DFT results

crystal & symmetry & case & functional & remark & volume [Å³ per atom] \\
\hline
Ti2W3Ni & C2 & at 8 GPa & EAM (force field) & doubtful: it relaxed to a cell whose proportions differ from the given one's by over 8% & 15.3 \\
O2SrTa & C2/m & - & OFR2 & - & 13.1 \\